Within DFT-LDA, orthorhombic AlGa2InP4 (space group Pmm2) is found to have an energy of mixing from InGa3P4 and InAl3P4 in the Pmm2 structure of 2.688 meV/atom.